Within DFT (r2SCAN), the (103) TaNb2MoIr2Pt6 surface in Pmm2, no. 25 is found to have a surface energy of 2.37 J/m2.